Computed values

r²SCAN gives a •N≡Al3 center near the interface of Al₂O₃ on Al₀.₂₅Ga₀.₇₅N(0001) (1.1 Å into the Al0.25Ga0.75N from interface 2, the N face, (000-1), of Al0.25Ga0.75N against Al2O3, total charge +1, reaction: among the atoms of N-H + H on an anion, a step that breaks N-H, Al-O and O-H and forms N-H and O-H) (remark: one path at one site in one model; a more direct path may be much lower; not checked against measurements) an energy of the transition state relative to the neutral dangling bond alone, H2 in the gas and a hole at the valence edge of Al0.25Ga0.75N of -2.40 eV.